DFT results

Q: What does CCSD(T) with measured sublimation enthalpies give for the reaction of Mo(C₆H₆)(CO)₃ gas with 6 HCOOH gas to form solid molybdenum, 15 CO(g) and 9 H₂(g)?
A: The ΔH_rxn(298 K) is 9.35 eV.